DFT (PBEsol) gives a two-dimensional crystal of Pd5AlI2 (uniaxial ΔL/L0 = -0.75% along the in-plane direction orthogonal to a shortest lattice vector) a lowest q = 0 optical phonon frequency ν_opt (minus sign if imaginary) of 59.15 cm⁻¹.
DFT (PBEsol) predicts that a two-dimensional crystal of Ge2PBr (in-plane εxx = εyy = +1%) has a lowest q = 0 optical phonon frequency ν_opt (minus sign if imaginary) of 41.48 cm⁻¹.
DFT (PBE) predicts that ZnTiCSe (space group R3m, rhombohedral) has a lowest q = 0 optical phonon frequency ν_opt (minus sign if imaginary) of 81.44 cm⁻¹.
DFT (PBE) gives ScB3O6 (space group C2, monoclinic) a lowest q = 0 optical phonon frequency ν_opt (minus sign if imaginary) of 141.2 cm⁻¹.
MACE-MPA-0 (machine-learned potential) predicts that Lu2AsBi (space group R-3m, rhombohedral) has a lowest q = 0 optical phonon frequency ν_opt (minus sign if imaginary) of 84.77 cm⁻¹.
DFT-LDA predicts that SrAg2Al2 (space group I4/mmm, tetragonal) has a lowest q = 0 optical phonon frequency ν_opt (minus sign if imaginary) of 41.50 cm⁻¹.
SevenNet-0 (machine-learned potential) predicts that YSiGeTaO8 (space group I-4m2, tetragonal) has a lowest q = 0 optical phonon frequency ν_opt (minus sign if imaginary) of 106.3 cm⁻¹.
PET-MAD-S 1.6 (machine-learned potential) predicts that Ga2B3N3Sb2 (space group Cm) has a lowest q = 0 optical phonon frequency ν_opt (minus sign if imaginary) of -423.5 cm⁻¹.
DFT (PBEsol) predicts that ZrMoO5 (space group Pm, monoclinic) has a lowest q = 0 optical phonon frequency ν_opt (minus sign if imaginary) of -240.2 cm⁻¹.
PET-OMat-S (machine-learned potential) gives Co2Ni (space group I4/mcm, tetragonal) a lowest q = 0 optical phonon frequency ν_opt (minus sign if imaginary) of 54.37 cm⁻¹.
PET-OMat-S+D3(BJ) (machine-learned potential) predicts that a two-dimensional crystal of ordered HfS1.5Se0.5 (uniaxial ΔL/L0 = +3% along the in-plane direction orthogonal to a shortest lattice vector) has a lowest q = 0 optical phonon frequency ν_opt (minus sign if imaginary) of 47.93 cm⁻¹.
MACE-MPA-0 (machine-learned potential) gives MgZn5O6 (space group Cm, monoclinic) a lowest q = 0 optical phonon frequency ν_opt (minus sign if imaginary) of 92.41 cm⁻¹.
MACE-MPA-0 (machine-learned potential) gives ordered RbCaAs0.5Sb0.5 (space group P4mm, tetragonal) (biaxial ε∥ = +1%, (001) plane) a lowest q = 0 optical phonon frequency ν_opt (minus sign if imaginary) of 47.67 cm⁻¹.
DFT (PBEsol) gives rhombohedral LaAlO3 (space group R-3c, rhombohedral) (under uniaxial strain of +1.5% in the [11-20] direction) a lowest q = 0 optical phonon frequency ν_opt (minus sign if imaginary) of 56.66 cm⁻¹.
DFT (PBE) gives NaBiO2 (space group C2/m, monoclinic) a lowest q = 0 optical phonon frequency ν_opt (minus sign if imaginary) of -58.07 cm⁻¹.
DFT (PBEsol) predicts that IrO2 (space group P4_2/mnm, tetragonal) (under uniaxial strain of -1% in the [001] direction) has a lowest q = 0 optical phonon frequency ν_opt (minus sign if imaginary) of 173.1 cm⁻¹.